First-principles data

According to PET-OMat-S (machine-learned potential), PdCo2B [Cmcm] has a G_VRH of 64.75 GPa, a Hill-averaged Young's modulus of 175.6 GPa, a Poisson's ratio (Voigt–Reuss–Hill average) of 0.356, a polycrystalline P-wave velocity of 5.589 km/s, a polycrystalline transverse sound velocity of 2.645 km/s and an elastic Debye temperature θD of 404.1 K.
At the r2SCAN meta-GGA level, hexagonal CIn2N2O2 [P63/mmc, #194] shows a G_VRH of 19.57 GPa, a Hill-averaged Young's modulus of 56.22 GPa, an elastic stiffness constant C11 of 178.4 GPa, an elastic stiffness constant C12 of 141.0 GPa and an elastic stiffness constant C13 of 115.2 GPa.